Sc2Fe3Al (R-3m), (11-23) surface
functional: r²SCAN
surface energy per unit area: 1.85 J/m2

Ti3Mn (Immm), (001) surface, no spin
functional: r²SCAN
surface energy per unit area: 2.45 J/m2

CdIn2S4 (P-3m1), (0001) surface
functional: r2SCAN+rVV10
surface energy per unit area: 0.14 J/m2

KTbTe4 (P4/nbm), (110) surface
functional: r²SCAN
surface energy per unit area: 0.35 J/m2

MgHfO3 (R-3), (10-14) surface
functional: r²SCAN
surface energy per unit area: 1.20 J/m2

Cu13Al3 (P4/mmm), (100) surface
functional: r²SCAN
surface energy per unit area: 1.73 J/m2

HoTiFe8Co3 (Imm2), (121) surface
functional: r²SCAN
surface energy per unit area: 2.30 J/m2

C2F6 (C2/m), (131) surface
functional: r2SCAN+rVV10
surface energy per unit area: 0.11 J/m2

LaIr2Al2 (P4/nmm), (103) surface
functional: r²SCAN
surface energy per unit area: 1.55 J/m2

Sc7Ge2Te2 (Imm2), (001) surface
functional: r²SCAN
surface energy per unit area: 0.96 J/m2

TiO2-II (Pbcn), (111) surface
functional: r²SCAN
surface energy per unit area: 1.05 J/m2
experiment: TiO2 (rutile, P42/mnm): mean surface energy 2.2 J/m² (anhydrous surface)

Lu3Se2S2 (C2/m), (31-1) surface
functional: r2SCAN+rVV10
surface energy per unit area: 0.71 J/m2

LaNiSi2 (Cmcm), (111) surface, no spin
functional: r²SCAN
surface energy per unit area: 1.32 J/m2

Ti3V2Si3 (P63/mcm), (0001) surface
functional: r²SCAN
surface energy per unit area: 2.30 J/m2

NaAuTe (P63/mmc), (11-22) surface
functional: r2SCAN+rVV10
surface energy per unit area: 0.39 J/m2

Sr3Al3NbSi2O14 (P321), (11-21) surface
functional: r²SCAN
surface energy per unit area: 1.24 J/m2

Sc2Ti3Ge4 (P21/c), (30-2) surface
functional: r²SCAN
surface energy per unit area: 1.68 J/m2

ZnMnSi2O6 (P21/c), (010) surface
functional: r2SCAN+U
remark: perhaps lowered by a distortion
surface energy per unit area: 1.31 J/m2

HfTiIr (I4mm), (110) surface
functional: r²SCAN
surface energy per unit area: 1.97 J/m2

Ti6In2O (C2/m), (401) surface
functional: r²SCAN
surface energy per unit area: 1.63 J/m2

TaNbCu2Al2 (Amm2), (211) surface
functional: r²SCAN
surface energy per unit area: 2.41 J/m2

SrPt2As2 (P21/c), (001) surface
functional: r2SCAN+rVV10
surface energy per unit area: 0.88 J/m2

ScAlSi (P-62m), (21-31) surface
functional: r²SCAN
surface energy per unit area: 1.29 J/m2

CaIrIn4 (Pmma), (001) surface
functional: r²SCAN
surface energy per unit area: 0.93 J/m2

BaLaMgRuO6 (I-4), (100) surface
functional: r²SCAN
surface energy per unit area: 1.25 J/m2

Ti8Rh7Al15 (Imm2), (100) surface
functional: r²SCAN
surface energy per unit area: 2.07 J/m2

Nb3AuZn (I4mm), (001) surface
functional: r²SCAN
surface energy per unit area: 1.53 J/m2

TbS (Fm-3m), (100) surface
functional: r²SCAN
surface energy per unit area: 0.67 J/m2

RbSbBrF3 (P-1), (10-1) surface
functional: r2SCAN+rVV10
surface energy per unit area: 0.27 J/m2

BaAg2Te2 (Pnma), (111) surface
functional: r²SCAN
surface energy per unit area: 0.44 J/m2

As16S17 (P2), (001) surface
functional: r2SCAN+rVV10
remark: perhaps lowered by a distortion
surface energy per unit area: 0.13 J/m2

Ta2Si (I4/mcm), (001) surface
functional: r²SCAN
surface energy per unit area: 2.81 J/m2